First-principles data

HgZnSeTe (P3m1), (11-20) surface, 6.5 Å film / DFT (PBEsol) / surface energy 0.24 J/m2
LuIn3 (Pm-3m), (111) surface, 5.2 Å film / revPBE+D3(BJ) (remark: doubtful: it includes the strain energy of another functional's geometry) / surface energy 1.20 J/m2
Al2 N1 P1(112̄0) slab (R3m), 3.4 Å slab / PBEsol+D3(BJ) (remark: doubtful: it includes the strain energy of another functional's geometry) / surface energy 0.82 J/m2
TaNb3N4 (Imm2), (100) surface, 5.9 Å film / DFT (PBE) (remark: doubtful: it includes the strain energy of another functional's geometry) / surface energy 2.57 J/m2